Simulation summary

[ωB97M-V//r2SCAN+rVV10] bulk InF3 (R-3c), etch reaction InF3(s) + THF(g) → InF3(THF)(g) (remark: only r2SCAN+rVV10 has a lab check's verdict): ΔE_rxn per atom removed (overall reaction) = 2.13 eV
[r2SCAN+rVV10 on rescaled r2SCAN geometries] Ta5N6 (P63/mcm, no. 193), C bound to the N vacancy (remark: not checked against measurements; the real crystal is probably full of vacancies, unlike this ideal one): log₁₀ cv for 50% C trapping at 100 °C (cv in vacancies per host atom) = -72.7, log₁₀ cv for 50% C trapping at 400 °C (cv in vacancies per host atom) = -40.4, log₁₀ cv for 50% C trapping at 800 °C (cv in vacancies per host atom) = -25.5